DFT results

At the r2SCAN+rVV10//rev-vdW-DF2 level, CH2C(O)CCHC* dissociation to CHC(O)CCHC* + H* at the (100) surface of iridium (remark: the same calculation in rev-vdW-DF2 missed its lab check) shows an activation energy from the adsorbed reactant of 0.38 eV.
At the optB88-vdW//rev-vdW-DF2 level, the reaction Rh(acac)(cod)* → Rh(CH3C(O)CHC(CH2)O)(cod)* + H* on Rh(111) precovered with 4.5 C2H5 per nm² (1.57 nm² cell, acac: acetylacetonate, cod: 1,5-cyclooctadiene) (remark: the same calculation in rev-vdW-DF2 missed its lab check on clean surfaces' barriers) shows an activation energy from the adsorbed reactant of 1.12 eV and an apparent activation energy relative to the gas-phase reactant of 0.05 eV.
At the RPBE//rev-vdW-DF2 level, Mo(C6H6)2* → Mo(C6H6)* + C6H6* on NH-precovered Mo(321) (10.8 NH/nm²) (1.67 nm² cell) (remark: an adsorbed state may be short-lived; it may split as it lands; a lower path may have been missed; the reactant is unbound in this method, so this means little) shows an activation energy from the adsorbed reactant of 2.26 eV.
According to rev-vdW-DF2, the reaction Ru(Me-amd)2(CO)2* → Ru(Me-amd)2(CO)* + CO* on Ru(0001) precovered with 4.4 C2H5 per nm² (1.59 nm² cell, Me-amd: N,N'-dimethylacetamidinate) (remark: this method missed its lab check on clean surfaces' barriers; the layer rearranges into a higher form than its reference, and a lower one may exist; the barrier may be too high, as the path starts above the reactants' lowest state; the search may have missed a lower arrangement of the layer) has an activation energy from the adsorbed reactant of 0.63 eV.
According to rev-vdW-DF2, the reaction Al(C2H5)Cl* → AlCl* + C2H5* on Al/Cu-terminated θ-CuAl2(101) (remark: this method missed its lab check) has an activation energy from the adsorbed reactant of 0.78 eV.
At the RPBE//rev-vdW-DF2 level, the reaction Ru(Me-amd)2(CO)2* → Ru(Me-amd)(CO)2* + Me-amd* on Al-terminated RuAl(100) precovered with 4.3 C2H5 per nm² (1.61 nm² cell, Me-amd: N,N'-dimethylacetamidinate) (remark: the barrier may be too high, as the path starts above the reactants' lowest state; only an estimate, as no saddle converged; the reactant is unbound in this method, so this means little) shows an activation energy from the adsorbed reactant of 3.50 eV.